{"compound": "ScNbCo4", "space_group": "No. 216", "method": "r2SCAN+rVV10", "calculated band gap [eV]": 0.00}
{"compound": "Cu2InGaS4", "space_group": "I-4", "system": "+3.6% shear strain between [001] and [110]", "method": "GAM", "energy relative to the unstrained cell [meV/atom]": 3.638, "shear stress [GPa]": 1.486}